First-principles data

Q: What does HISS give for low-density amorphous InGaZnO₄ (5.53 g/cm³) with an O vacancy (mean across samples) (remark: a learned potential made the glass; not checked against measurements)?
A: The activation energy for long-range migration out of the deepest trap site, charge +2 is 1.69 eV.